First-principles data

crystal	case	method	remark	E(+2/+1) − EV, with EV of amorphous In2O3 [eV]
defect complex of Sn_In and F near the interface of amorphous HfO2 on amorphous In2O3	6.6 Å into the a-In2O3 from interface 1	HISS	one site in one model; a metastable level in HSE06; the glass itself may hold the carrier; the passivant doesn't stay bonded at the defect; includes a wider rearrangement of the stack; involves a charge at which the stack's own anions bond to each other; the same calculation in HSE06 missed its lab check	2.88